Computed values

formula & space group & theory & C 2p PDOS per atom integrated over occupied states & carbon 2p band centre (filled states only, valence band top at zero) [eV] & O 2p PDOS per atom integrated over occupied states & oxygen 2p band centre (filled states only, valence band top at zero) [eV] & S 3p PDOS per atom integrated over occupied states & sulfur 3p band centre (filled states only, valence band top at zero) [eV] \\
\hline
C$_{20}$H$_{22}$Cl$_2$N$_2$O$_6$PdS$_2$ & P-1 & r²SCAN+rVV10 & 2.8 & -5.36 & 4.4 & -4.06 & 3.1 & -4.57 \\